DFT-HSE06 gives the C-vacancy pair (C(N)–V(N)) in AlN (charge -1, spin 1/2, about Cs symmetry, nucleus: N with 4 Al at 1.87 to 1.90 Å, 1.9 Å from the atom with the most spin, mean of 2 alike) a smallest-magnitude principal value of the ¹⁴N hyperfine tensor of 13.6 MHz, a ¹⁴N A-tensor eigenvalue of intermediate magnitude of 13.8 MHz, a largest-magnitude principal component of the nitrogen-14 hyperfine interaction of 18.3 MHz and a core-polarization contribution to the ¹⁴N isotropic hyperfine coupling constant of -1.13 MHz.